With RPBE, we obtain for Ni6BAs2 (P-62m) a density of states within about 0.2 eV of the Fermi energy of 0.262 states/eV per atom.